r²SCAN+rVV10 run on amorphous SiO2 with an OH coverage of 4.1 nm⁻², etch step (*O)3SiF + HF(g) + HF(g) → (*O)2SiF2 + *OH + HF(g) (HF breaking the Si-O back bond, with a second HF as the proton's relay), initial bond lengths at one Si site: Si–F 1.59 Å, Si–O 1.60, 1.62, 1.63 Å, cell area 1.45 nm² (remark: one patch of a glass that a learned potential made; one site of one small amorphous model; the reference surface relaxed to a lower form; the surface is metastable, as it has a lower form) finished: Si-F separation at the saddle point (bond formed in the reaction) = 1.90 Å, F-H separation at the saddle point (bond formed in the reaction) = 1.15 Å, O-H separation at the saddle point (bond formed in the reaction) = 1.18 Å, F-H distance at the transition state, a bond that the reaction breaks, shorter of two = 1.14 Å, F-H distance at the transition state, a bond that the reaction breaks, longer of two = 1.16 Å, Si-O separation at the saddle point (bond broken in the reaction) = 1.77 Å
r²SCAN+rVV10 run on β-Si3N4(0001) with surface group densities of 6.0 nm⁻² for NH2 and 6.0 nm⁻² for NH, etch step (*N)2SiF2 + COF2(g) → (*N)SiF3 + *N(COF) (COF2 breaking the Si-N back bond; once the site has reacted with 1 HF; the site also has a dative bond to *NH2), A_cell = 1.50 nm² finished: Si-F distance at the transition state (a bond that the reaction forms) = 2.44 Å, N-C distance at the transition state (a bond that the reaction forms) = 1.79 Å, scissile F–C bond length in the transition structure = 1.43 Å, scissile Si–N bond length in the transition structure = 1.99 Å
r²SCAN+rVV10 run on Si(100)-(2×1), with one NH2 and one H on each dimer, and every NH2 on the same side of the row, etch step (*Si)2(*SiH)Si(NH2) + HF(g) → (*Si)(*SiH)SiF(NH2) + *SiH (HF breaking the Si-Si back bond), 1.18 nm² cell finished: Si-F distance at the transition state (a bond that the reaction forms) = 2.14 Å, Si-H distance at the transition state (a bond that the reaction forms) = 1.69 Å, scissile F–H bond length in the transition structure = 1.35 Å, TS bond distance of the Si–Si bond cleaved in the reaction = 2.70 Å, lower bound on the wavenumber of the unstable (imaginary) mode at the TS = 813 cm-1
r²SCAN+rVV10 run on dimerized Si0.5Ge0.5(100) with OH at the Si end and H at the Ge end of each dimer, on alternating sides of the row, etch step (*Ge)2(*GeH)Si(OH) + HF(g) + H2O(g) → (*Ge)2(*GeH)SiF + H2O(g) + H2O(g) (HF replacing OH, with H2O as the proton's relay), attack on the 1.66 Å bond of the Si with pre-reaction bonds to O (1.66 Å) and Ge (2.39, 2.39, 2.46 Å), in a cell of 1.22 nm² (remark: one random arrangement of the alloy; the saddle covers only part of the step) finished: Si-F distance at the transition state (a bond that the reaction forms) = 1.73 Å, O-H distance at the transition state (a bond that the reaction forms, shorter of two) = 0.99 Å, O-H distance at the transition state (a bond that the reaction forms, longer of two) = 1.45 Å, scissile F–H bond length in the transition structure = 1.78 Å, scissile O–H bond length in the transition structure = 1.08 Å, scissile Si–O bond length in the transition structure = 1.75 Å
r²SCAN+rVV10 run on hydrogen-terminated 4H-SiC(0001) with one Si-H bond per top-layer Si atom, etch step (*C)2SiF2 + HF(g) → (*C)SiF3 + *CH (HF breaking the Si-C back bond; once the site has reacted with 1 HF), A_cell = 0.98 nm² (remark: on the hexagonally stacked one of this polytype's two terraces) finished: Si-F distance at the transition state (a bond that the reaction forms) = 1.89 Å, C-H distance at the transition state (a bond that the reaction forms) = 1.46 Å, scissile F–H bond length in the transition structure = 1.11 Å, scissile Si–C bond length in the transition structure = 2.15 Å, lower bound on the wavenumber of the unstable (imaginary) mode at the TS = 849 cm-1